Calculated properties

Ru4Pt2CoNiAl8 (#139); PET-OMat-S (machine-learned potential); bulk modulus B 182 GPa
PdPt2NiGe2 (P3m1); HSE06 hybrid DFT; average DOS within approximately ±0.4 eV of the Fermi level 0.269 states/eV per atom